Calculated properties

formula	space group	theory	remark	highest optical phonon frequency at Γ [cm-1]
strontium gold phosphide (Sr₂AuP)	Fm-3m, cubic	LDA	without LO-TO splitting	165